Calculated properties

- monoclinic ordered Hf0.5Zr0.5O2 (#7), +0.5% biaxial strain in the (100) plane: PBE (remark: doubtful) conduction-band effective mass 2.39 m0